DFT results

InZr<sub>2</sub>S<sub>4</sub> (Cm, #8)
functional: r2SCAN+rVV10
magnetization M: 0.00 μ_B/atom

YScAl (Cmcm), (010) surface
functional: r2SCAN+rVV10
WF: 3.54 eV

Ti6Ge5 (Ibam), (101) surface
functional: r2SCAN+rVV10
WF: 4.15 eV

Sc<sub>6</sub>Mg<sub>2</sub>O (Fm-3m, #225)
functional: DFT (r2SCAN)
volume per atom: 20.9 Å³ per atom